Simulation summary

An O atom (bonded to 2 In and 2 Zn; 3.93 Å from the defect) at an O vacancy holding one H (charge +1; as H on metal; the missing O was bonded to 1 In and 3 Zn; nearest metals Zn at 1.9 Å, Zn at 2.0 Å, In at 2.3 Å, Zn at 2.6 Å and Zn at 3.4 Å) in In-Zn-O in the amorphous phase (In:Zn at. ratio 1:2) was studied in LAK on r2SCAN geometries (remark: such values missed their lab check; a learned potential made the glass), where its NQCC C_Q for ¹⁷O equals 2.29 MHz.
A Zn atom (bonded to 4 O at 1.90 to 2.10 Å) in Ga-Zn-O in the amorphous phase (Ga:Zn at. ratio 1:1) (defect-free, melt-quenched sample 8) was studied in HSE06 on r2SCAN geometries (remark: such values missed their lab check; a learned potential made the glass), where its electric quadrupole interaction constant C_Q(⁶⁷Zn) equals 23.6 MHz.
the reaction SiH2Cl2* → SiHCl2* + H* on Si-terminated PtSi(011) (axes b < a < c) precovered with 3.8 CH3 per nm² (surface cell area 1.58 nm²) was studied in r2SCAN+rVV10//rev-vdW-DF2 (remark: not checked against measurements), where its Δ_rE for separately adsorbed species equals -1.56 eV.
Within r2SCAN+rVV10, wurtzite AlN with As on 2.08% of the anion sites (stress-free, Al48N47As cell, lowest unconstrained path found for polarization reversal in 48 formula units) is found to have a transition-state cell volume normalized per cation site of 21.51 Å^3, a c/a ratio at the transition state of 1.616 and a calculated energy gap (at the transition state) of 3.5 eV.
Within HSE06, a Hf atom (bonded to 6 O at 1.97 to 2.19 Å; 2.7 Å from the defect's centre; 1.7 Å into the monoclinic HfO2 from the interface) at interstitial H (charge +1; 0.2 Å into the monoclinic HfO2 from the interface) in a stack of m-HfO2(001)/a-SiO2 heterostructure (remark: one small model of the interface) is found to have a ground-state IAO charge of Hf of 1.56 e.
H_i in a-In-W-O (In:W = 14:1) (156-atom model no. 6) was studied in HSE06 (remark: a learned potential made the glass; not checked against measurements; the RPA puts such levels lower in energy), where its thermodynamic transition level (+1/-1) below E_C (most favorable site per charge state, only hydride configurations at q = -1) equals -1.26 eV and its energy of the conduction band minimum relative to the (+1/-1) transition level, between each charge state's most favourable site equals -1.00 eV.
An O atom (bonded to 4 Zn; 3.05 Å from the defect) at interstitial H (charge +1; as a hydroxyl; nearest metals Zn at 2.3 Å, Zn at 2.5 Å, In at 2.6 Å, In at 2.9 Å and Zn at 2.9 Å) in amorphous In-Zn oxide (In:Zn = 1:3) was studied in r²SCAN (remark: not checked against measurements; a learned potential made the glass; includes a lasting rearrangement of the glass; without the cell's charged background, about 0.2 eV higher per unit of positive charge; with the core hole its sign may differ), where its O 1s XPS binding energy shift (initial-state approximation) referenced to the mean of all O sites in the defect-free film equals -0.05 eV and its initial-state O 1s core-level binding energy shift relative to the same atom in the defect-free structure equals 0.06 eV.
An O atom (bonded to 2 In and 2 Zn; 3.14 Å from the defect) at an O vacancy (charge 0; the missing O was bonded to 2 In and 2 Zn; nearest metals In at 1.5 Å, Zn at 2.0 Å, In at 2.5 Å, Zn at 2.5 Å and Zn at 3.3 Å) in amorphous In-Zn oxide (In:Zn = 1:5) was studied in r²SCAN (remark: such values missed their lab check; a learned potential made the glass; includes a lasting rearrangement of the glass; the sign means little, as η is near 1), where its NQCC C_Q for ¹⁷O equals -1.89 MHz and its quadrupole asymmetry parameter η equals 0.97.
An O atom (bonded to 1 In and 3 Zn; to 4 Zn without the defect; 2.13 Å from the defect) at interstitial H (charge -1; as H on metal; nearest metals Zn at 1.5 Å, Zn at 1.8 Å, Zn at 1.9 Å, Zn at 2.9 Å and Zn at 3.4 Å) in amorphous InGaZnO_x (In/Ga/Zn molar ratio 2/1/3) was studied in r²SCAN (remark: not checked against measurements; a learned potential made the glass; usually not the lowest form at this charge; includes a lasting rearrangement of the glass; without the cell's charged background, about 0.2 eV higher per unit of positive charge; with the core hole its sign may differ), where its O 1s XPS binding energy shift (initial-state approximation) referenced to the mean of all O sites in the defect-free film equals -0.43 eV and its initial-state O 1s core-level binding energy shift relative to the same atom in the defect-free structure equals -0.53 eV.
Al(CH3)3 adsorbed on the Al/Cu-terminated (001) surface of η2-CuAl, indexed with b < c < a was studied in optB88-vdW//rev-vdW-DF2 (remark: the same calculation in rev-vdW-DF2 missed its lab check), where its E_ad (negative = bound) equals -1.26 eV and its reaction energy of formation from solid aluminum, gaseous CH4 and gaseous H2 equals 0.56 eV.
Within HSE06, a Nb–Si defect pair (Nb_{Zr}–Si_{Zr}) in monoclinic ZrO2 [P2_1/c] (charge -1, spin 1, about C1 symmetry, nucleus: Si with 4 O at 1.65 to 1.69 Å, part of the defect, 3.6 Å from the atom with the most spin) is found to have a spin density integrated over the atom's Voronoi cell of 0.008 electrons, a s contribution to the site's PAW-sphere spin magnetisation of 0.002 electrons, a spin-up minus spin-down p occupation in the atom's PAW sphere of 0.003 electrons and a N_d↑ − N_d↓ in the atom's PAW sphere of 0.001 electrons.
the reaction Ru(EtCp)2* → Ru(cyclo[C(CHCH3)CHCHCHCH])(EtCp)* + H* on Al-terminated RuAl(100) precovered with 22.3 Ru per nm² (surface cell area 1.61 nm²) was studied in harmonic transition-state theory on optB88-vdW//rev-vdW-DF2 (remark: the same calculation in rev-vdW-DF2 missed its lab check on clean surfaces' barriers; the search may have missed a lower arrangement of the layer; may be too fast, as any rise to the separated fragments isn't counted), where its log10 of the reactive sticking coefficient at 300 °C equals 0.0.
CoCl2* → CoCl* + Cl* on Al/Co-terminated CoAl(110) with 6.6 preadsorbed CH3 per nm² (surface cell area 0.91 nm²) was studied in harmonic transition-state theory on RPBE//rev-vdW-DF2 (remark: the layer rearranges into a higher form than its reference, and a lower one may exist), where its 200 °C forward rate constant, log10(k/s⁻¹) equals 5.0, its 300 °C forward rate constant, log10(k/s⁻¹) equals 6.3 and its 400 °C forward rate constant, log10(k/s⁻¹) equals 7.3.
rock salt ZnO with Se on 8.33% of the anion sites (unstrained Zn48O44Se4 supercell) was studied in HSE06 on r2SCAN+rVV10 geometries (remark: this method missed its lab check), where its calculated energy gap (counting any defect levels) equals 2.0 eV.
Hf-site Si near the a-HfO2/a-In3GaZn2O8 interface (site in the amorphous In3GaZn2O8 film, 0.2 Å off interface 1, CN = 6 (O)) was studied in r²SCAN (remark: one site in one model; the glass itself may hold the carrier; includes a wider rearrangement of the stack; involves a charge at which the stack's own anions bond to each other; not converged with the cell's size; the same calculation in HSE06 missed its lab check), where its Fermi level above the amorphous In3GaZn2O8 VBM at which charge states +2 and 0 have equal formation energy equals 0.03 eV.
H2O attack and B-N bond breaking in B(NH2)2-NHB(NH2)2 (cluster representing boron nitride), in water (associative route in pure H₂O, 3 explicit waters in addition to the reactants) was studied in PBE0-D3(BJ)/SMD//B3LYP-D4 (remark: this method missed its lab check; the change with temperature is unreliable), where its log10(k_Eyring/s⁻¹) per bond at 80 °C in pure water equals -2.0 and its log10(k_Eyring/s⁻¹) per bond at 160 °C in pure water equals -0.9.
The reaction GaCl(g) → GaCl* (adsorption of a growth species) on clean AlAs(110) (1.36 nm² cell) was studied in r2SCAN+rVV10, where its shortest bond from the adsorbed Ga to the surface's As equals 2.63 Å, its shortest bond from the adsorbed Ga to the surface's Al equals 2.76 Å and its shortest bond from the adsorbed Cl to the surface's Al equals 2.27 Å.
O-site As (As_{O}) in rhombohedral YOF [R-3m] was studied in r²SCAN, where its d_min(As–O), q = +1 equals 1.99 Å, its distance of the As atom from the lattice site, charge +1 equals 0.37 Å, its d_min(As–Y), q = 0 equals 2.57 Å, its distance of the As atom from the lattice site, charge 0 equals 0.42 Å, its d_min(As–Y), q = -1 equals 2.54 Å and its distance of the As atom from the lattice site, charge -1 equals 0.55 Å.
An O atom (bonded to 3 Ga and 1 Zn; to 2 Ga and 1 Zn without the defect; 2.95 Å from the defect) at interstitial H (charge -1; as a hydroxyl; nearest metals Ga at 2.5 Å, Ga at 2.5 Å, Ga at 2.5 Å, Zn at 2.6 Å and Ga at 3.2 Å) in Ga-Zn-O in the amorphous phase (Ga:Zn at. ratio 5:1) was studied in r²SCAN (remark: not checked against measurements; a learned potential made the glass; metals trap two of the electrons; without the cell's charged background, about 0.2 eV higher per unit of positive charge; with the core hole its sign may differ), where its O 1s XPS binding energy shift (initial-state approximation) referenced to the mean of all O sites in the defect-free film equals -0.56 eV and its initial-state O 1s core-level binding energy shift relative to the same atom in the defect-free structure equals -0.27 eV.
a free-standing HfO2 slab (parent phase: polar orthorhombic Pca21, orientation: (010), cation layers: 2) (c as the polar axis, lateral cell dimensions optimized, areas of the unrelaxed slab, no adsorbates) was studied in r2SCAN on r2SCAN+rVV10 geometries (remark: not checked against measurements; the film left that phase as it relaxed, and what it became depends on the search), where its slab energy in excess of the bulk crystal divided by the total area of both surfaces equals 0.842 J/m^2 and its total energy relative to the bulk m-phase (P21/c) equals 753.2 meV per cation.
An O atom (bonded to 1 In and 3 Zn; 3.04 Å from the defect) at an O vacancy holding one H (charge -1; as H on metal; the missing O was bonded to 1 In and 3 Zn; nearest metals Zn at 2.2 Å, Zn at 2.2 Å, Zn at 2.2 Å, In at 2.3 Å and Zn at 2.7 Å) in amorphous In-Zn oxide (In:Zn = 1:1) was studied in LAK on r2SCAN geometries (remark: such values missed their lab check; a learned potential made the glass; it may ionize in a larger cell; metals trap two of the electrons, and in HSE06 such forms are almost never as stable as charge +1), where its NQCC C_Q for ¹⁷O equals -1.78 MHz.
Within B3LYP-D4/C-PCM, the third transition state in the aqueous cleavage of the Sn-O bond of Sn(OH)3-OSn(OH)2CH3 (a cluster model of a tin-oxo resist) by HF2⁻ (3 further explicit waters, etchant at 1 mol/L, a path on which the metal first binds the new group; at this point: Sn-O breaks) is found to have a r(Sn–O_leaving) of 3.081 Å and an imaginary-mode frequency ν_i (magnitude) of 69 cm-1.
An Al–Sb defect pair (Al_{Sn}–Sb_{Sn}) in tetragonal rutile SnO2 (charge-state-specific ground-state geometry) was studied in HSE06 (remark: not checked against measurements), where its relaxation volume of the defect with charge 0 equals -10.6 Å^3, its dE_f/dε for biaxial strain in the (001) plane, tension positive, q = 0 equals 123 meV/% and its strain coefficient of the formation energy for uniaxial stress along [100], tension positive, charge state q = 0 equals 26 meV/%.
Within ωB97M-V//ωB97X-D3(BJ), the gas-phase dissociation Fe(CO)3(py)⁻ → Fe(CO)2(py)⁻ + CO (py: pyridine) (remark: not checked against measurements; spin-contaminated; a ground state's spin is unsure) is found to have a D(0 K) of 1.29 eV.